Simulation summary

C15H10O2 in P-1, P = 4.5 GPa by rVV10 -> m_h* (harmonic average over directions) 1.333 m_e
ordered CuTe0.5S0.5 in Cmc2_1 by optPBE-vdW -> volume 21.6 Å³ per atom
AgF2H in R-3m, +2% biaxial strain in the (0001) plane by PBEsol -> low-frequency dielectric constant 7.3
Pb in Im-3m, +1% uniaxial strain along [001] by r2SCAN -> calculated band gap 0.00 eV; vs experiment: unstrained Pb (phase not stated): band gap 0 eV (a metal, no gap)
Mo4AlGeC2 in P-6m2 by HSE06 -> elastic modulus C33 375.8 GPa, elastic modulus C44 121.9 GPa, VRH Poisson's ratio 0.284, isotropic aggregate V_P 6.784 km/s, isotropic aggregate V_S 3.725 km/s, θ_D from elastic constants 524.8 K
ZnRu5Hf4 in P4/mmm, P = 15 GPa by r2SCAN -> volume 15.2 Å³ per atom
Ru2As3Bi in Pm by r2SCAN -> strong-absorption onset (α = 10 μm⁻¹) 1.026 eV, reflectance at 589 nm 47.35 %, index of refraction at 589 nm 4.940, optical constant k at λ = 589 nm 1.501, index of refraction at 193 nm 1.157, optical constant k at λ = 193 nm 2.632
SnNiMn in F-43m by LDA -> volume 15.6 Å³ per atom
Au2Pd in C2/m, under uniaxial strain of -1.2% in the [010] direction by PBEsol -> N(E) within ~0.2 eV of E_F 0.371 states/eV per atom, σ (uniaxial, tension positive) -0.749 GPa
NiRh5 in P-3m1 by optPBE-vdW -> N(E) within ~0.2 eV of E_F 1.540 states/eV per atom, spin polarization around the Fermi energy -9.07 %, highest spin magnetic moment among all atomic sites 0.501 Bohr magnetons
AlCuTi4 in P4/mmm by LAK (remark: doubtful: it includes the strain energy of another functional's geometry) -> ΔE_f -0.18 eV atom⁻¹
CdCu2SiS3Te in Cm by r2SCAN -> m_h* (harmonic average over directions) 0.802 m_e
In2CuLiSe4 in I-42m by r2SCAN -> effective mass of electrons 0.12 m_e
As2Te5 in C2/m, under biaxial strain of +2% in the (100) plane, other dimensions fixed by HSE06+D3(BJ) -> N(E) within ~0.2 eV of E_F 0.063 states/eV per atom
Co4FeZr in F-43m by GAM -> ΔE_f -0.10 eV atom⁻¹
CoIr2MgC in P4/mmm by PBEsol -> volume 12.3 Å³ per atom